## quaternary Heusler MnCoNiSn (space group F-43m), -0.5% biaxial strain in the (001) plane
HSE06 results
DOS within ~0.2 eV of E_F: 0.162 states/eV per atom
spin polarisation in the vicinity of the Fermi level: 51.67 %
maximum local spin moment: 4.117 μ_B
strain energy per atom: 0.258 meV per atom
half-trace of the in-plane stress tensor (compression negative): -0.752 GPa